DFT results

Ta6Sn2As (tantalum tin arsenide) [P-62m, No. 189] by r2SCAN+SOC => mean density of states in a window of roughly ±0.2 eV centred on EF 0.647 states/eV per atom